Calculations on K3Al2V3O12 (Ia-3d) with r2SCAN yield a high-frequency relative permittivity of 3.54, a wavenumber of the softest optical phonon of 86 1/cm, a maximum phonon frequency ω_max at Γ (with NAC) of 932 1/cm and a negative-permittivity bandwidth in the 770–1250 cm⁻¹ range of 123 1/cm.